Simulation summary

Calculations on an H atom (of a hydroxyl; nearest O at 0.998 and 1.61 Å; its O has Zn at 2.07 Å (which has 4 O), In at 2.13 Å (6 O), In at 2.19 Å (5 O)) at interstitial H (charge +1; as a hydroxyl; nearest metals Zn at 2.4 Å, Zn at 2.4 Å, In at 2.5 Å, In at 2.6 Å and Ga at 2.7 Å) in a-InGaZnO (In:Ga:Zn = 2:1:2) with HSE06 on r2SCAN geometries (remark: such values missed their lab check, which had only other elements; a learned potential made the glass) yield a ²H QCC (C_Q) of 0.192 MHz and an asymmetry parameter η of the electric field gradient tensor of 0.05.
With DFT-HSE06, we obtain for a defect pair of a C-on-O substitution and a F-on-O substitution in o-HfO2 in Pca2_1, orthorhombic (charge 0, spin 1/2, on the O site with 3 Hf at a mean 2.10 Å and the O site with 4 Hf at a mean 2.18 Å, about C1 symmetry, nucleus: Hf with 6 O at 2.04 to 2.29 Å and 1 C at 2.23 Å, 2.23 Å from the atom with the most spin) (remark: this charge is never the stable one; the electron may be partly the host's own; the isotropic part lacks core polarization) an isotropic component of the ¹⁷⁷Hf hyperfine tensor of 50.7 MHz and a ¹⁷⁷Hf anisotropic hyperfine parameter b (A∥ = a + 2b) of 6.64 MHz.
With DD-PBE0 on HSE06 geometries, we obtain for an Ir-on-Si substitution in 4H-SiC (4H polytype, charge -1, spin 1, on the hexagonal site of Si, about Cs symmetry, nucleus: Si with 4 C at 1.85 to 1.90 Å, 3.11 Å from the atom with the most spin, mean of 2 alike) (remark: the ground state is unsure; the isotropic part lacks core polarization) a Fermi-contact hyperfine coupling a for silicon-29 of -14.3 MHz and a ²⁹Si anisotropic hyperfine parameter b (with A∥ = a + 2b) of -0.67 MHz.
With rev-vdW-DF2, we obtain for the band of the antisymmetric deformation of CH3 bonded to N (3 modes per cell) at the reacting site after the step SiMe3(NMe2) → SiMe3* + NMe2* on bare (100)-oriented Cu (1.0 nm² cell) (remark: not checked against measurements; the product may have lower forms) an IR intensity per cell with the field normal to the surface of 2.3 km/mol.
With DFT-HSE06, we obtain for a near-interface Ga dangling bond with three N back-bonds at SiO2 on both polar faces of GaN (0.7 Å into the GaN from interface 1, the Ga face, (0001), of GaN against SiO2, total charge 0, reaction: among the atoms of Ga• + H2S, a step that breaks Ga-O, Ga-O and S-H and forms Ga-H and Ga-S) (remark: one path at one site in one model; a more direct path may be much lower; the top is that of the reactants' approach, before the bond breaks; more than one step, with one saddle converged; not checked against measurements) an energy barrier from the initial state to the transition state of 0.53 eV and a back-reaction barrier, Eb,rev of 1.67 eV.
Calculations on an O atom (bonded to 4 Zn at 1.91 to 1.98 Å) in amorphous In-Zn mixed oxide with a molar In-to-Zn ratio of 1:5 (defect-free, quenched sample 3) with LAK on r2SCAN geometries (remark: such values missed their lab check; a learned potential made the glass) yield a ¹⁷O NMR quadrupolar coupling parameter C_Q of 1.55 MHz.
With transition-state theory with Eckart tunneling on r2SCAN-D4//ωB97X-D3(BJ), we obtain for the homogeneous gas-phase protolytic reaction between W(CH3)4(OH)2 and H2O producing W(CH3)3(OH)3 and CH4 (remark: the same calculation in ωB97M-V missed its lab check on rates) a common logarithm of the high-pressure limiting rate coefficient in cm³ molecule⁻¹ s⁻¹ at 100 °C of -20.0, a common logarithm of the high-pressure limiting rate coefficient in cm³ molecule⁻¹ s⁻¹ at 200 °C of -18.8, a common logarithm of the high-pressure limiting rate coefficient in cm³ molecule⁻¹ s⁻¹ at 300 °C of -18.0 and a common logarithm of the high-pressure limiting rate coefficient in cm³ molecule⁻¹ s⁻¹ at 400 °C of -17.4.
Calculations on the dissociation of adsorbed SiH3N(CH3)2 into adsorbed SiH2N(CH3)2 and H on the F-covered, Si-terminated Mo3Si(110) surface (14.8 F nm⁻²) (1.35 nm² cell) with harmonic transition-state theory on RPBE//rev-vdW-DF2 (remark: the surface itself rearranges; the layer rearranges into a lower form than its reference; an adsorbed state may be short-lived; it may split as it lands; counts from the reactant's rearranged layer; the top may be too high, as its layer is in a higher form than the reactant's; may include a further rebuilding of the surface; the saddle is mainly another motion than the bond's breaking; may be too fast, as any rise to the separated fragments isn't counted; the reactant is unbound in this method, so this means little) yield a decadic logarithm of the forward rate coefficient in s⁻¹ at 200 °C of -0.4, a decadic logarithm of the forward rate coefficient in s⁻¹ at 300 °C of 1.8 and a decadic logarithm of the forward rate coefficient in s⁻¹ at 400 °C of 3.4.